Calculated properties

Crystal & Symmetry & Case & Theory & Surface energy of the lowest termination of (100) [J/m²] & Work function of the lowest termination of (100) [eV] \\
\hline
KWO$_{3}$ (potassium tungsten oxide) & Pm$\bar{3}$m & face: (1 0 0) & DFT (r2SCAN) & 0.44 & 1.48 \\